Calculated properties

1. LiAlI4 in I-4, #82, (100) biaxial strain, ε∥ = -1.5%, ε⊥ = 0: GGA-PBEsol strain-induced change in total energy 0.970 meV per atom, avg. in-plane stress (+ = tension) -0.280 GPa